Computed values

Q: What does r2SCAN+rVV10 on rev-vdW-DF2 geometries give for an ordered monolayer of the thiol C6H6S (R-SH → RS* + H*, R = phenyl, H* on a surface anion) on clean β-Ga2O3 (010) surface (surface density 2.91 molecules per nm², 2 in each cell) (remark: this kind of calculation missed its lab check; such changes were mostly too negative)?
A: The change in work function on coating (the step in the vacuum level, with no band bending) is -1.04 eV.